Computed values

formula & symmetry & case & method & remark & electron effective mass [m_e] \\
\hline
InO3Sc & P3m1 & - & GGA-PBEsol & - & 0.34 \\
LiZnPO4 & I-4 & - & LDA+U & - & 0.53 \\
RbLaPdO3 & Imm2 & - & GGA-PBEsol & - & 0.48 \\
AgLiTa2O6 & Cmmm & - & r²SCAN & - & 0.44 \\
HfO4Zr & R-3m & under an applied pressure of 4.5 GPa & SCAN & - & 0.91 \\
Li3SI & R3 & - & WC & - & 0.35 \\
Al2GaInSe6 & Cm & biaxial ε_∥ = +1.2%, (001) plane & GLLB-SC & - & 0.31 \\
lithium niobate-type GeO3Zn & - & - & GGA-PBEsol & - & 0.22 \\
BaMgTe4 & P2_1/c & - & GGA-PBEsol & - & 0.36 \\
O6SnSr2Ti & Amm2 & in the Ba2TiSnO6 lattice & GGA-PBE & - & 0.51 \\
Al2InN5Sc2 & R-3m & biaxial ε_∥ = +1.5%, (0001) plane & GGA-PBEsol & - & 0.42 \\
In3Al5P8 & Cm & - & GGA-PBEsol & doubtful & 0.34 \\
AsNaSe2 & R-3m & - & PBEsol+D3(BJ) & - & 0.15 \\
Ge2SbVO6 & Amm2 & - & GGA-PBE & - & 1.36 \\
AlGaO3 & Cm & +3% strain applied along the [100] axis & GLLB-SC & - & 0.37 \\
FeNaO6Y2 & R-3 & -1.5% strain applied along the [0001] axis & LDA & - & 1.44 \\
CdPbSTe & R3m & in the CdHgSTe lattice & GGA-PBEsol & - & 0.43 \\
Bi5SbSeTe8 & - & 2D sheet, +2% equibiaxial in-plane strain & r²SCAN & - & 0.11 \\
C4Ge2Si5Sn & R3 & - & mBJ & doubtful & 0.42 \\
FeIP & Pmn2_1 & - & r²SCAN & doubtful & 1.96 \\
Mo4SSe6Te & Pm & - & PBE+D3(BJ) & doubtful & 0.54 \\
anti-K2NiF4-type OSb2Sr4 & - & - & GGA-PBE & - & 0.22 \\
CsSr2AsCl2 & P-6m2 & - & PW91 & - & 0.28 \\
KLaO6Zr2 & I-42m & biaxial ε_∥ = +0.8%, (001) plane & revTPSS & - & 1.78 \\